Calculated properties

Q: What does r2SCAN meta-GGA give for Zn<sub>2</sub>La<sub>2</sub>Cl (space group R-3m, no. 166)?
A: The mass density is 6.01 g/cm3, the energy relative to competing phases is -9 meV/atom, the E<sub>coh</sub> per atom is 3.45 eV per atom and the density of states at the Fermi level is 0.72 per eV per atom.

Task: estimate the DFT (PBEsol) result for CoMn<sub>3</sub>Pr<sub>2</sub>Ge<sub>4</sub> (space group P-4m2, no. 115) (remark: 4f moments left out).
Answer: max. atomic moment 2.28 Bohr magnetons, μ_0M_s 0.12 T, magnitude of the spin polarization at the Fermi level 7 % and FM stabilisation energy against the most favourable competing order -22 meV per magnetic atom